Computed values

Formula  Case  Theory  Remark  Cl height above the topmost atoms of the clean surface [Å]  Shortest Cl–Al distance [Å]  Shortest Cl–Sc distance [Å]  Partial charge on Cl from Bader analysis [e]
the transition state for diffusion of Cl into the Al/Sc-terminated Al3Sc(111) surface  1.1 Cl atoms/nm², between its most stable site on the surface and that 2.15 to 4.3 Å deep  rev-vdW-DF2  the saddle leads to a state with a displaced host atom  -3.40  2.25  2.49  -1.25